Computed values

amorphous SiO2 with 4.1 Si-CH3 groups/nm², surface O atom (bonded to Si, and to Hf of the adsorbate; 0.7 Å below the adsorbate-free surface's top heavy atom) beside reacted HfI4 (split into HfI3 (on O) and I (on Si)), surface concentration Γ = 0.69 nm⁻² by HSE06 ΔSCF on r²SCAN+rVV10 geometries (remark: its lab check passed, but had no case like this; one small patch, and a learned potential made the glass; other products may be lower) => O 1s BE (vs. E_vac of the adsorbate-free surface, one-point calibration to experiment) 536.45 eV, O 1s binding energy shift relative to the substrate peak -0.83 eV